First-principles data

| formula | functional | remark | defect formation energy at the boundary minus that of the same defect in bulk TiN [eV] |
|---|---|---|---|
| diffusion of the interstitial Cu along the Σ5 (001) twist grain boundary in rock-salt TiN | DFT (r2SCAN) | not checked against measurements | -7.27 |